monoclinic Eu₂VI₄Br₂ (space group C2/m) / DFT (PBE) / largest atomic moment 6.85 μB / magnetisation 0.51 T / lead of parallel spins over the best other order 0.0 meV per magnetic atom
PbSO4 (space group Ama2) / r²SCAN+rVV10 / volume 13 Å³/atom